Computed values

| crystal | symmetry | case | method | remark | result |
|---|---|---|---|---|---|
| Ge1 La1 Sb1 Zn2 | No. 129 | - | DFT-PBEsol | - | cell volume per atom 22 Å³ per atom |
| Ge4 Hf1 Ti5 | No. 83 | - | mBEEF | - | density of states N(E) averaged over approximately E_F ± 0.2 eV 0.803 states/eV per atom |
| Ba1 Cl1 S1 | No. 12 | - | TASK | doubtful | directionally averaged hole effective mass (harmonic mean) 3.343 m0 |
| NiRe2O8 | P-3 | spins parallel | HSE12s | - | computed band gap 5.0 eV |
| Hf1 N2 Ti1 | No. 166 | under 2 GPa | LAK | - | density of states N(E) averaged over approximately E_F ± 0.2 eV 0.386 states/eV per atom; Fermi velocity averaged over the Fermi surface 6.503 10⁵ m/s |
| F10 In2 Ti1 Zr1 | No. 12 | - | DFT (r2SCAN) | doubtful | directionally averaged hole effective mass (harmonic mean) 1.005 m0 |
| Au1 Fr1 K1 Li1 Te2 | No. 156 | - | DFT (r2SCAN) | - | formation energy -1.0 eV/atom |
| Hg1 Pb1 S1 Se1 | No. 156 | - | DFT-PBEsol | - | electron effective mass 0.22 m0 |